First-principles data

An In atom (bonded to 6 O; 3.75 Å from the defect) at an O vacancy (charge 0; the missing O was bonded to 3 In and 1 Zn; nearest metals In at 1.3 Å, In at 2.1 Å, Zn at 2.2 Å, In at 2.9 Å and Ga at 3.0 Å) in a-InGaZnO4 was studied in LAK on r2SCAN geometries (remark: such values missed their lab check, which had only other elements; a learned potential made the glass), where its quadrupole coupling constant C_Q of ¹¹⁵In equals 226 MHz.